MgMnSi2O6 (P21/c): calculated and measured properties

Density. Measurements give 3.66 g/cm³ (kanoite) and 3.6 g/cm³ (kanoite, calculated from X-ray cell, natural Mn1.02Mg0.88Fe0.10). Calculations give 3.56 g/cm³ with r2SCAN+U.